First-principles data

Crystal	System	Functional	Transition-state Mo–C bond length for the bond being broken [Å]	Imaginary frequency of the transition state (magnitude, rigid slab) [1/cm]	net Bader charge of the adsorbate at the transition state [e]	Change in forward activation energy on including zero-point energy [eV]
reaction Mo(acac)* → Mo* + acac* on Mo(321)	acac: acetylacetonate	rev-vdW-DF2	3.11	70	-1.11	0.03